[PBEsol+DMFT] Hf₂TiNi₂ (Immm), (0 0 1) surface, film 4.2 angstroms in thickness: max. long-lived d moment (PM state) = 0.427 μB, maximum short-time (τ = 0) d-shell moment = 1.671 μB, quasiparticle mass enhancement 1/Z = 1.207